GaAl4As3Bi2 [R3m] by DFT (LDA) => atomic volume 25 Å3/atom
CsRbIn2I4 (cesium rubidium indium iodide) [C2] by PET-OMat-S (machine-learned potential) => formation energy -1.1 eV/atom
Ta2W4Nb intermetallic [R-3m] by SOGGA => atomic volume 16 Å3/atom
Ca2RuGa3 intermetallic [R-3m] by r2SCAN+SOC => D(E) averaged from about 0.4 eV below to about 0.4 eV above E_F 0.554 states/eV per atom
ZrScRh10 intermetallic [C2/m], ε_[100] = -1.5%, uniaxial by PET-OMAD-S (machine-learned potential) => minimum optical phonon frequency ω_min at the Γ point (imaginary modes negative) 93.48 cm-1
Gd3YO (gadolinium yttrium oxide) [Pm-3m], at a pressure of 0.5 GPa by DFT-PBEsol => D(E) averaged from about 0.2 eV below to about 0.2 eV above E_F 1.121 states/eV per atom, DOS spin polarization near E_F -22.18 %, largest local magnetic moment (spin contribution) 6.885 μ_B
Mg4Cu2In [R-3m] by DFT-PBEsol => bulk modulus K 52 GPa
Ca2 I1 N1 [P63/mmc], under biaxial strain of +1% in the (10-10) plane by DFT-r2SCAN => minimum optical phonon frequency ω_min at the Γ point (imaginary modes negative) 49.95 cm-1, mean electronic dielectric constant ε_∞ 5.130, isotropically averaged refractive index n(λ → ∞) 2.265
ZnTe (zinc telluride) [P63mc], at a pressure of 1 GPa by TASK => theoretical direct gap E_g,dir 2.638 eV; vs measured: ZnTe (F-43m) at ambient pressure: band gap = 2.3 eV (bulk)
CdHgZn2Te4 (cadmium mercury zinc telluride) [Amm2] by DFT-r2SCAN (remark: without LO-TO splitting) => highest Γ-point phonon frequency 168 cm-1
Ta5V [P4/mmm] by DFT-r2SCAN => unit cell dimension a 3.254 Å, c-axis length 9.804 Å, density 15.29 g/cm3, mean nearest-neighbour distance 2.803 Å, shortest bond length from Ta to its first coordination sphere 2.757 Å, maximum first-shell bond length around tantalum 3.383 Å
C1 Ga1 O1 Y1 [P63mc] by DFT-r2SCAN => atomic volume 14 Å3/atom
Al2 C1 N2 O2 [P63/mmc] by HLE16 => theoretical direct gap E_g,dir 4.184 eV
Bi2 Ge1 Se6 Si1 [P31m] by rVV10 => effective mass of electrons 0.11 m_e
SrAg2Se2 (strontium silver selenide) [R-3m] by rSCAN (remark: doubtful: it includes the strain energy of another functional's geometry) => formation energy -0.9 eV/atom
Ni2Si (dinickel silicide) [P-62m] by DFT-PBEsol => D(E) averaged from about 0.2 eV below to about 0.2 eV above E_F 0.402 states/eV per atom
Ti3Ga intermetallic [Pm-3m] by DFT-HSE06 => theoretical band-gap energy 0.0 eV
Ag1 Sb1 Sn1 [I4mm] by DFT-PBEsol => bulk modulus K 64 GPa
Cd2 S1 Se3 Zn2 [Amm2] by DFT-r2SCAN => theoretical direct gap E_g,dir 1.338 eV
In3 S2 Se2 [C2/m], under biaxial strain of -1.5% in the (001) plane by DFT-HSE06 => D(E) averaged from about 0.2 eV below to about 0.2 eV above E_F 0.175 states/eV per atom, E(ε) − E(0) 3.524 meV per atom, mean in-plane normal stress in the tension-positive convention -1.581 GPa
Mg2Hg3S4Se [R3m] by DFT-r2SCAN (remark: without LO-TO splitting) => highest Γ-point phonon frequency 362 cm-1
RuNiMgGa [F-43m] by PBEsol+DMFT => long-time d-shell moment in the paramagnet (maximum over sites) 0.095 μ_B, maximum short-time (τ = 0) d-shell moment 1.366 μ_B, mass enhancement m*/m 1.262
Mn3W3Si2 [R32] by MACE-MPA-0 (machine-learned potential) => Hill shear modulus 114.1 GPa, Hill-averaged Young's modulus 289.7 GPa, maximum phonon frequency at Γ (simulation cell) 338.9 cm-1, energy of mixing ΔE_mix (reference states: Mn3Si and W3Si, both in space group Pm-3n) 12.54 meV per atom, Poisson's ratio from the Hill-averaged bulk and shear moduli 0.269, polycrystalline longitudinal elastic wave velocity v_l 5.434 km/s
K2ZnGeCl6 [R3] by DFT-PBEsol => theoretical direct gap E_g,dir 3.475 eV